crystal; space group; case; functional; remark; result; expt.
AuOs on amorphous Al2O3; -; -; r2SCAN with HSE06 band edges; "a learned potential made the glass; doubtful"; p-type SBH 3.63 eV; -
RuO2(100) deposited on BaF2(110); -; -; r2SCAN+rVV10 with HSE06 band edges; this method failed a lab check: a barrier's change between two metals on one substrate; "n-type SBH 3.15 eV; p-type SBH 5.68 eV"; -
AlReTiHf; F-43m, No. 216; -; DFT (r2SCAN); -; computed electronic band gap 0.00 eV; -
Pna21 ZnGeN2(010) on Cm ScAl3N4(010) [wurtzite (11-20)]; -; -; r2SCAN+rVV10; -; "ideal work of separation 4.18 J m⁻²; shortest nearest-neighbour distance across the interface 1.87 Å; interface dipole 1.67 eV"; -
BeTe(110) with a CdF2(110) overlayer; -; -; r2SCAN+rVV10 with HSE06 band edges; -; "valence-band edge of CdF2 above that of BeTe -4.43 eV; conduction-band edge of CdF2 above that of BeTe -1.59 eV"; -
Mg2Sn(111) with a rhombohedral Al2O3(0001) overlayer; -; -; r2SCAN+rVV10 with HSE06 band edges; -; "valence-band edge of Al2O3 above that of Mg2Sn -5.12 eV; conduction-band edge of Al2O3 above that of Mg2Sn 3.04 eV"; -
In3CdGeN5; P21, No. 4; -; HSE06 with spin-orbit coupling where it matters, over all directions; -; effective mass of electrons 0.12 m_0; -
SrGe2As2; P42mc; -; DFT (r2SCAN); -; "epitaxial strain on silicon (001) at the optimal symmetry-conserving lattice match 0.4 %; area of the smallest cell lattice-matched to silicon (001) to within 2% 59 Å²; ε_misfit for the best simple lattice match to Si(001) without symmetry breaking 0.4 %; lattice mismatch strain with Si(001) at the best simple match 0.4 %"; -
V6CN2; P312; partner: Cu(111), face: (0 0 1); r2SCAN+rVV10; -; interfacial adhesion work W_adh with Cu(111) at the r²SCAN+rVV10 level 4.52 J m⁻²; -
1L MoSSe (Se side down)/Ti3C2Cl2 interface; -; -; r2SCAN+rVV10; -; "unrelaxed work of adhesion 0.288 J m⁻²; equilibrium interlayer distance deq 3.37 Å; work function Φ of the contact 4.54 eV; vacuum level (VL) shift due to the added sheet 0.848 eV"; -
YScO3(001) with a perovskite CaSnO3(001) overlayer; -; -; r2SCAN+rVV10 with HSE06 band edges; -; "valence-band edge of CaSnO3 above that of YScO3 -0.691 eV; conduction-band edge of CaSnO3 above that of YScO3 -2.79 eV"; -
Cu2SiS3(010) with a Cu2GeS3(010) overlayer, coincidence cell 2; -; -; r2SCAN+rVV10 with HSE06 band edges; -; "valence-band edge of Cu2GeS3 above that of Cu2SiS3 0.220 eV; conduction-band edge of Cu2GeS3 above that of Cu2SiS3 -1.06 eV"; -
WAl5O9; P-3, No. 147; -; hybrid DFT (HSE06); -; computed smallest direct gap 1.14 eV; -
In0.5Ga0.5As0.9375P0.0625/Al0.5Ga0.5As interface on GaAs(001); -; -; HSE06 + SOC; -; "conduction-band edge of Al0.5Ga0.5As above that of In0.5Ga0.5As0.9375P0.0625 0.705 eV; valence-band edge of In0.5Ga0.5As0.9375P0.0625 above that of Al0.5Ga0.5As 0.418 eV; computed band gap Eg of In0.5Ga0.5As0.9375P0.0625 0.833 eV; computed band gap Eg of Al0.5Ga0.5As 1.96 eV"; -
Si3Ge(110) [diamond structure (100)] with a KF(100) overlayer; -; -; r2SCAN+rVV10; -; "ideal work of separation 0.438 J m⁻²; shortest nearest-neighbour distance across the interface 1.83 Å; interface dipole -3.98 eV"; -
Cu(110) deposited on TlBiS2(0001); -; -; r2SCAN+rVV10 with HSE06 band edges; this method failed a lab check: a barrier's change between two metals on one substrate; p-type SBH 0.573 eV; -
Ta2TiGeC2; P63mc, No. 186; -; DFT (r2SCAN); -; E_f -0.72 eV/atom; -
Pt3La; Pm-3m, No. 221; partner: MgO(001); DFT (r2SCAN); -; "adhesion energy per unit area on MgO(001) from r2SCAN DFT 0.49 J m⁻²; W_adh/(2γ_film) on MgO(001) calculated with r²SCAN 0.25; r2SCAN interfacial energy with MgO(001) 1.60 J m⁻²"; -
alpha-cristobalite SiO2; P41212, No. 92; -; G0W0 from r2SCAN; -; "computed spin-orbit-corrected G0W0 minimum direct gap 9.59 eV; computed minimum direct gap minus fundamental gap from G0W0 with spin-orbit coupling 0.00 eV"; -
tetragonal zirconia-structured ZrO2(001)–Fe(110) interface; -; -; r2SCAN+rVV10; this method failed a lab check: a work of adhesion's change between two substrates; "ideal work of separation 1.82 J m⁻²; adhesion work (no more than twice the surface energy of the metal) 1.82 J m⁻²; equilibrium contact angle 111 degrees"; Fe on ZrO2: work of adhesion = 1.37 J/m² (liquid metal, in Ar + H2, sessile drop contact angle)
P-3m1 Ni2In3(10-10) on P63mc AlN(10-10); -; -; r2SCAN+rVV10 with HSE06 band edges; this method failed a lab check: a barrier's change between two metals on one substrate; "n-type SBH 3.08 eV; p-type SBH 2.56 eV"; -
InGaP2(100) [zincblende (110)] with a SrTiO3(110) overlayer; -; -; r2SCAN+rVV10 with HSE06 band edges; -; "valence-band edge of SrTiO3 above that of InGaP2 -3.09 eV; conduction-band edge of SrTiO3 above that of InGaP2 -1.53 eV"; -
Pt/Ga2AsP(001) Schottky contact; -; -; r2SCAN with HSE06 band edges; "this method failed a lab check: a barrier's change between two contacts on one III–V crystal; this method failed a lab check: a barrier's change between two nitrides or other such compounds on Si or Ge"; "n-type SBH 1.23 eV; p-type SBH 0.581 eV"; -
ferroelectric orthorhombic ZrO2(110) with a SrS(100) overlayer; -; -; r2SCAN+rVV10; -; "ideal work of separation 0.877 J m⁻²; shortest nearest-neighbour distance across the interface 2.46 Å; interface dipole -0.370 eV"; -